Calculated properties

gas-phase ion-pair formation e⁻ + AlMe2I → AlMe2⁺ + I⁻ + e⁻ by B2GP-PLYP-D3(BJ)//ωB97X-D3(BJ) (remark: not checked against measurements) → thermochemical threshold at 0 K 6.95 eV
free-standing ZrO2 slab (parent phase: polar orthorhombic Pca21, orientation: (100), cation layers: 6), biaxially strained by +1.5%, bare surfaces, polar axis [001] by one-shot HSE06 on r2SCAN+rVV10 orbitals and geometries (remark: not checked against measurements; it may have no barrier to the lower form; only metastable; the k-mesh can miss a band edge) → ionization energy averaged over both surfaces 8.18 eV, depth of the conduction band minimum below the vacuum level, averaged over both faces 3.06 eV, theoretical bandgap (counting any surface states) 5.11 eV
α-Si3N4 in P31c, Sr on the Si site (SrSi), Wyckoff 6c, CN = 4 (N), d_avg = 1.74 Å by DD-RSH-CAM (remark: this charge state isn't settled) → distance between Sr and its nearest neighbor N in the 0 charge state 2.38 angstrom, off-center displacement of Sr (charge state 0) 2.17 angstrom, distance between Sr and its nearest neighbor N in the -1 charge state 2.40 angstrom, off-center displacement of Sr (charge state -1) 2.19 angstrom, distance between Sr and its nearest neighbor N in the -2 charge state 2.37 angstrom, off-center displacement of Sr (charge state -2) 2.21 angstrom
As2Se3 in C2/m, Ge on the As site (GeAs), 4i site, CN = 6 (Se), mean d = 2.68 Å by r2SCAN+rVV10 with HSE06 band edges (remark: this method missed its lab check) → maximum stable charge state, q_max 1 e, lowest stable defect charge state -1 e
Ge (Fd-3m) with Bi on 1.56% of the Ge sites (6.8×10²⁰ cm⁻³), periodic array of neutral dopants, at the undoped r2SCAN lattice, no spin-orbit coupling, conduction band edge taken at L by DFT-r2SCAN (remark: not checked against measurements) → rms electron–defect scattering matrix element of the dopant multiplied by supercell volume Ω, for q = 0.96 Å⁻¹ at 0.02 eV from the conduction band edge 22 eV Å³
amorphous In-Ga-Zn oxide (In:Ga:Zn = 3:1:2), O atom (bonded to 2 In and 1 Ga; to 2 In, 1 Ga and 1 Zn without the defect; 2.55 Å from the defect) at an O vacancy holding two H (charge 0; as two H on metals; the missing O was bonded to 2 In, 1 Ga and 1 Zn; nearest metals In at 2.1 Å, In at 2.1 Å, Ga at 2.3 Å, Zn at 2.8 Å and Ga at 3.3 Å) by DFT-r2SCAN (remark: such values missed their lab check; a learned potential made the glass; includes a lasting rearrangement of the glass) → nuclear quadrupole coupling constant C_Q of ¹⁷O -2.66 MHz, EFG asymmetry parameter η 0.79
clean W(110) surface, methoxo(methyl)bis(methylcyclopentadienyl)hafnium adsorbed on a full inhibitor layer of acetylacetone (enol) (bound by Hacac → C5H7O2* + ½ H2; 2.7 per nm²), 1.48 nm² supercell, gas pressure 10 Pa by transition-state theory on rev-vdW-DF2//r2SCAN+rVV10 (remark: not checked against measurements; with estimated vibrations) → log10 of the equilibrium fractional coverage by the intact molecule at 250 °C, ignoring reactions -9.2
OH-terminated a-WO3 (4.1 OH/nm²) as a model for tungsten native oxide, reaction H2 → H* + H*, 1.46 nm² supercell, gas pressure 10 Pa by transition-state theory on optB88-vdW//r2SCAN+rVV10 (remark: r2SCAN+rVV10 missed its lab check on barriers; one patch of a glass that a learned potential made; the product can fall back, so it assumes a further step that takes 1 s; with estimated vibrations) → common logarithm of the net per-site reaction rate in s⁻¹ at 150 °C, competition from other reactions ignored -22.9, common logarithm of the net per-site reaction rate in s⁻¹ at 250 °C, competition from other reactions ignored -20.4, common logarithm of the net per-site reaction rate in s⁻¹ at 350 °C, competition from other reactions ignored -18.8, common logarithm of the net per-site reaction rate in s⁻¹ at 450 °C, competition from other reactions ignored -17.6
CCCHCHCCC adsorbed on the Mo (110) facet by rev-vdW-DF2 → net charge of the adsorbed species by Bader analysis -2.92 e, adsorption-induced work function change at a coverage of one adsorbate per 1.12 nm² -0.28 eV, top harmonic vibrational frequency of the adsorbed species 3053 cm⁻¹
CH3CH(CH3)OH adsorbed on the Rh (111) facet by rev-vdW-DF2 (remark: this method missed its lab check on binding energies) → harmonic Gibbs free energy of adsorption at 10 Pa and 200 °C 0.40 eV, harmonic Gibbs free energy of adsorption at 10 Pa and 300 °C 0.65 eV, harmonic Gibbs free energy of adsorption at 10 Pa and 400 °C 0.89 eV
amorphous InGaZnO_x (In/Ga/Zn molar ratio 1/2/1), O atom (bonded to 1 In, 1 Ga and 1 Zn; 3.52 Å from the defect) at interstitial H (charge +1; as a hydroxyl; nearest metals In at 2.7 Å, Ga at 2.9 Å, In at 2.9 Å, Ga at 3.2 Å and Ga at 3.3 Å) by LAK on r2SCAN geometries (remark: such values missed their lab check; a learned potential made the glass; includes a lasting rearrangement of the glass) → nuclear quadrupole coupling constant C_Q of ¹⁷O 4.59 MHz
wurtzite GaN with Li on 2.08% of the cation sites and Zr on 4.17% of the cation sites, stress-free, one quasi-random Ga45Zr2LiN48 cell by DFT-HSE06 (remark: not checked against measurements) → a 3.205 angstrom, cell length c 5.187 angstrom
BH3 adsorbed on the clean Si-Co-Si-terminated CoSi2(111) surface, 0.91 intact molecules per nm² by r2SCAN+rVV10 (remark: not checked against measurements; counts from the monomer, though the vapour can be largely dimers) → ΔE_ads (negative means binding) -1.67 eV
hexagonal La2O3, Al on the La site (AlLa), charge -1, spin 1/2, about Cs symmetry, nucleus: O with 4 La at 2.32 to 2.43 Å, 2.43 Å from the atom with the most spin, mean of 2 alike by r2SCAN on HSE06 geometries (remark: the cell is far too small for this state; in a test radical the isotropic part was over 25% off the all-electron value) → isotropic hyperfine parameter a for ¹⁷O -4.07 MHz, ¹⁷O anisotropic hfi parameter (A∥ − a)/2 -3.91 MHz
gas-phase reaction [SrCl2]2 → 2 SrCl2 by ωB97M-V//PBE0-D3(BJ) (remark: not checked against measurements) → reaction enthalpy for dissociation at 298 K 236.5 kJ/mol, G(products) − G(reactants) at 298 K and 1 bar 184 kJ/mol, G(products) − G(reactants) at 500 K and 1 bar 148 kJ/mol, G(products) − G(reactants) at 700 K and 1 bar 112 kJ/mol
bond scission in Ta(HBr)NBr4* to give TaNBr4* and HBr* on the N-terminated ε-TaN(10-11) slab by r2SCAN+rVV10//rev-vdW-DF2 (remark: the same calculation in rev-vdW-DF2 missed its lab check; the barrier may be too low, as DFT didn't follow the whole path) → energy barrier for the surface reaction from the adsorbed initial state 0.11 eV